First-principles data

Crystal; Space group; System; Functional; Remark; Principal ²⁷Al hyperfine value (smallest in size) [MHz]; Principal ²⁷Al hyperfine value (middle in size) [MHz]; Principal ²⁷Al hyperfine value (largest in size) [MHz]
wurtzite AlN; P63mc, no. 186; C_{i}, charge +3, spin 1/2, about C3v symmetry, nucleus: Al with 4 N at 1.86 to 2.01 Å, 2.45 Å from the atom with the most spin, mean of 3 alike; HSE; "this charge is never the stable one; a lower, rearranged state exists; the isotropic part lacks core polarization"; 19.8; 21.4; 22.6
alpha-Al2O3; R-3c, no. 167; Fe_{Al}, charge +1, spin 1, about C1 symmetry, nucleus: Al with 6 O at 1.84 to 1.99 Å, 2.81 Å from the atom with the most spin; HSE; the isotropic part lacks core polarization; 4.60; 4.61; 8.09